First-principles data

transition-state theory on HSE06-D3(BJ)//r2SCAN+rVV10 predicts that (1-ethyl-1,4-cyclohexadiene)(ethylbenzene)ruthenium adsorbed on a full inhibitor layer of acetic acid (bound by AcOH + OH* → C2H3O2* + H2O; 3.4 per nm²), less one molecule per cell, on amorphous SiO2 with 4.1 OH per nm² (1.45 nm² cell) (remark: not checked against measurements; crowded by its periodic images; one patch of a glass that a learned potential made; the slab has a lower form; with estimated vibrations) has an activation energy of non-dissociative desorption at 250 °C (Arrhenius) of 0.78 eV, a base-10 logarithm of the rate constant for desorption of the intact molecule in s⁻¹ at 150 °C of 9.7, a base-10 logarithm of the rate constant for desorption of the intact molecule in s⁻¹ at 250 °C of 11.5 and a base-10 logarithm of the rate constant for desorption of the intact molecule in s⁻¹ at 350 °C of 12.7.
r2SCAN on HSE06 geometries predicts that a nearest-neighbor Ga_Zn–V_Zn pair in wurtzite ZnO (charge 0, spin 1/2, about C1 symmetry, nucleus: O with 4 Zn at 1.96 to 1.99 Å, 3.01 Å from the atom with the most spin, the lower in isotropic coupling's size of 2 such) has a nuclear quadrupole coupling constant of ¹⁷O of -0.61 MHz and a Voronoi spin population of the atom of 0.040 electrons.
RPBE + transition-state theory with r2SCAN vibrations predicts that NiSi (Pnma) (stoichiometric crystal) (remark: the same calculation in r2SCAN missed its lab check on diffusion in compounds; a lower path may exist) has an activation energy for net-transport (not tracer) diffusion of Si along the b axis at 300 °C of 2.16 eV, a base-10 logarithm of the net-transport diffusion coefficient of silicon along [010], as distinct from its tracer value, in cm²/s at 100 °C of -31.5, a base-10 logarithm of the net-transport diffusion coefficient of silicon along [010], as distinct from its tracer value, in cm²/s at 300 °C of -21.3 and a base-10 logarithm of the net-transport diffusion coefficient of silicon along [010], as distinct from its tracer value, in cm²/s at 400 °C of -18.5.
B2GP-PLYP-D3(BJ)//ωB97X-D3(BJ) predicts that the gas-phase ion-pair process e⁻ + WCl2(NH2) → WCl2⁺ + NH2⁻ + e⁻ (remark: not checked against measurements) has a 0 K thermochemical limit for the reaction of 11.61 eV.
HSE06 on r2SCAN+rVV10 geometries predicts that ilmenite-type PrScO3 (stress-free, space group R-3) (remark: not checked against measurements; the ilmenite-type cell's phonons weren't tested; 4f levels left out) has a theoretical energy gap of 5.45 eV.
BEEF-vdW on rescaled rev-vdW-DF2 geometries predicts that interstitial oxygen just below the silicon-terminated (111) surface of C54-phase TiSi2 (axes a < b < c, the most weakly bound atom of an adsorbed layer of 4.4 O atoms/nm² (3 per cell), with the others left on the surface, most stable site 2.15 to 4.3 Å deep) (remark: the same calculation in rev-vdW-DF2 missed its lab check on pure metals; the clean surface is partly reconstructed) has an energy relative to the O adatom of 2.29 eV.
HSE06-D3(BJ)//r2SCAN+rVV10 with a ωB97M-V cluster correction gives the etch step (*N)2(*NH)Si(SH) + HF(g) + H2O(g) → (*N)2(*NH)SiF + H2O(g) + H2S(g) (HF replacing SH, with H2O as the proton's relay) on β-Si3N4(0001) with NH2 and NH coverages of 6.0 and 6.0 nm⁻² (1.50 nm² cell) (remark: r2SCAN+rVV10 missed its lab check on barriers; a barrierless path may exist; a higher saddle may lie on the way) a transition state energy ETS referenced to the free reactants of 0.71 eV and a reverse barrier height measured from the adsorbed product state of 2.20 eV.
r2SCAN+rVV10 + spin-orbit coupling gives H adatom on a freestanding 2H-MoSe2 monolayer (remark: the same atoms are lower as another defect; such values missed their lab check) an ε(+/0) − Ev of 0.60 eV, an Ec − ε(+/0) of 0.86 eV, a defect level ε(+1/0) with respect to the vacuum level of -4.88 eV, an ε(0/-) − Ev of 1.43 eV, an Ec − ε(0/-) of 0.03 eV and a defect level ε(0/-1) with respect to the vacuum level of -4.05 eV.
HSE06 on r2SCAN geometries predicts that an O atom (bonded to 1 In, 2 Ga and 1 Zn; 3.49 Å from the defect) at interstitial H (charge +1; as a hydroxyl; nearest metals Ga at 2.4 Å, Ga at 2.5 Å, Ga at 2.8 Å, Ga at 2.8 Å and In at 3.2 Å) in a-In–Ga–Zn–O with cation ratio In:Ga:Zn = 2:3:1 (remark: such values missed their lab check; a learned potential made the glass; the sign means little, as η is near 1) has a NQCC C_Q for ¹⁷O of 3.87 MHz.
r2SCAN+rVV10 predicts that one He atom in organosilicate glass (SiCOH) with two methyl groups to three Si (modelled as Si27C18O45H54) (at one cell's lowest site, centred 2.76 Å from the nearest atom of the undisturbed glass, closest contact He to H 2.78 Å, at rest) (remark: the glass is a bond-switching model) has a net charge on the He atom by Bader partitioning of -0.01 e, a maximum host-atom displacement of 0.03 Å and an energy cost of deforming the glass of 0.00 eV.
r2SCAN+rVV10 predicts that monoclinic Hf0.5Zr0.5O2, space group P21/c, with Sc on 12.5% and Nb on 12.5% of cation sites (stress-free, one quasi-random Hf12Zr12Sc4Nb4O64 cell) (remark: not checked against measurements) has a shortest lattice parameter of the pseudocubic cell of 5.081 Å, a length of the middle pseudocubic axis of 5.182 Å and a largest pseudocubic lattice parameter of 5.251 Å.
LAK on r2SCAN geometries predicts that a Zn atom (bonded to 5 O; 3.52 Å from the defect) at an O vacancy holding one H (charge +1; as H on metal; the missing O was bonded to 3 In and 1 Zn; nearest metals Zn at 1.9 Å, In at 2.1 Å, In at 2.5 Å, In at 2.6 Å and Zn at 3.5 Å) in a-In–Ga–Zn–O with cation ratio In:Ga:Zn = 2:1:1 (remark: such values missed their lab check; a learned potential made the glass; the sign means little, as η is near 1) has a ⁶⁷Zn NQCC (C_Q) of 8.1 MHz.
r2SCAN+rVV10//rev-vdW-DF2 predicts that CF2CCHC(CF2)OH on Al-terminated θ-CuAl2(001) (remark: the same calculation in rev-vdW-DF2 missed its lab check; some starts fell apart, so it may be short-lived) has an adsorption energy ΔE_ads (exothermic negative) of -3.40 eV and a formation energy referenced to gas-phase H2O, CH4, HF and H2 of 8.98 eV.
harmonic transition-state theory on r2SCAN+rVV10//rev-vdW-DF2 gives the reaction Ru(Me-amd)* → Ru(CH3NC(CH3)NCH2)* + H* on Ru(0001) (Me-amd: N,N'-dimethylacetamidinate) (remark: the same calculation in rev-vdW-DF2 missed its lab check on barriers) a log10(kf/s⁻¹) at 200 °C of 11.2, a log10(kf/s⁻¹) at 300 °C of 11.4, a log10(kf/s⁻¹) at 400 °C of 11.6 and a log₁₀(k_−1/s⁻¹), reverse step, per site with θ = 1 for each reacting adsorbate, T = 300 °C of 5.4.
transition-state theory on r2SCAN+rVV10 predicts that the reaction Si-H + NH3 → Si-NH2 + H2 of one molecule with one Si-H bond in hydrogenated amorphous silicon carbonitride (SiCN:H) with 39% H (modelled as Si36N22C28H54) (at one 1.49 Å bond picked as typical, with the attacked Si bonded to 2 H and 2 C, and the leaving H to 1 Si) (remark: not checked against measurements; the glass is a bond-switching model; no tunnelling or back reaction) has a common logarithm of the preexponential factor A in s⁻¹ (T = 25 °C, zero-point contribution included) of 11.5, a log₁₀ of the elementary-step rate constant in s⁻¹ once the molecule has reached the bond, at 400 °C of -4.3, a common logarithm of the preexponential factor A in s⁻¹ (T = 400 °C, zero-point contribution included) of 10.6, a log₁₀ of the elementary-step rate constant in s⁻¹ once the molecule has reached the bond, at 900 °C of 1.7 and a common logarithm of the preexponential factor A in s⁻¹ (T = 900 °C, zero-point contribution included) of 10.3.
DFT-HSE06 predicts that La5Ni2Al3 (Cmcm) (r2SCAN structure, axes b < c < a) has a ballistic conductance per unit area across the (111) plane of 0.251 ×10¹⁵ S/m².